Simulation summary

G₀W₀@r2SCAN, with spin-orbit coupling where it matters, at 300 K run on 2H-CSi (#186) finished: G0W0 hole density-of-states effective mass = 1.67 m_e